We ran r2SCAN+rVV10 on PtVSbS6 (P21/m) and found that its mass density is 5.09 g/cc, its decomposition energy ΔE_d (compound minus competing phases) is 110 meV per atom, its cohesive energy E_c is 4.08 eV/atom and its total DOS at the Fermi energy is 0.38 per eV per atom.
We ran r2SCAN+U+rVV10 on NiFe2Cl6 (I-42d) and found that its mass density is 3.35 g/cc and its decomposition energy ΔE_d (compound minus competing phases) is 4 meV per atom.
When CoGaGe2 (P2/c) is calculated with r²SCAN, the mass density is 7.33 g/cc, the decomposition energy ΔE_d (compound minus competing phases) is 40 meV per atom, the cohesive energy E_c is 3.89 eV/atom and the total DOS at the Fermi energy is 0.31 per eV per atom.
We ran r²SCAN on Ti3W5Co2 (P4/mmm) and found that its mass density is 13.06 g/cc, its decomposition energy ΔE_d (compound minus competing phases) is 51 meV per atom, its cohesive energy E_c is 6.49 eV/atom and its total DOS at the Fermi energy is 0.48 per eV per atom.